First-principles data

When CaLu2ZrCu4 (space group R-3m, no. 166) (ε_[0001] = -1.5%, uniaxial) is calculated with PW91, the electronic DOS in a window of about ±0.2 eV centered on the Fermi energy is 0.769 states/eV per atom.
When Cr3Se4 (space group C2/m, no. 12) (ferromagnetic) is calculated with DFT (LDA), the net magnetic moment μ is 1.30 Bohr magnetons per atom.